- BaSr2MgTe4 (Cmmm), P2/m order with 62% unlike pairs: LDA (remark: doubtful: it includes the strain energy of another functional's geometry) energy relative to the P2/m order with 46% unlike pairs -40.31 meV/atom